{"compound": "monoclinic Ga₂O₃", "system": "Cd_Ga, on the Ga site with 6 O neighbours at a mean 2.00 Å, net spin 1 μB at charge 0 and 0 μB at charge -1", "method": "HSE06 hybrid DFT", "remark": "such energies were too low in their lab check", "vertical PL energy, conduction band electron captured by the defect at q = 0 [eV]": 2.49, "optical ionization energy (vertical) for electron detrapping from charge -1 [eV]": 3.94}
{"compound": "theta-Al2O3", "space_group": "C2/m", "system": "N on O's site, on the O site with 3 Al neighbours at a mean 1.79 Å, net spin 0 μB at charge +1 and 1 μB at charge 0", "method": "HISS", "remark": "a lower electronic state was found; such values missed their lab check", "vertical PL energy, conduction band electron captured by the defect at q = +1 [eV]": 0.88, "vertical hole photoionization energy of the defect in charge state +1 [eV]": 6.96}
{"compound": "A-type La₂O₃", "system": "Ge_La, net spin 0 μB at charge -1 and 1 μB at charge -2", "method": "HISS", "remark": "one charge is never the lowest (negative U); the host also self-traps holes; such values missed their lab check", "photon energy of vertical emission on hole capture at charge -2, if radiative [eV]": 3.31}
{"compound": "zinc-blende GaSb", "space_group": "F-43m", "system": "vacancy of Sb, net spin 0 μB at charge +1 and 1 μB at charge 0", "method": "HISS", "remark": "one charge is never the lowest (negative U); such values missed their lab check", "vertical PL energy, conduction band electron captured by the defect at q = +1 [eV]": 0.15, "optical ionization energy (vertical) for electron detrapping from charge 0 [eV]": 0.85, "photon energy of vertical emission on hole capture at charge 0, if radiative [eV]": 0.23, "vertical hole photoionization energy of the defect in charge state +1 [eV]": 0.93}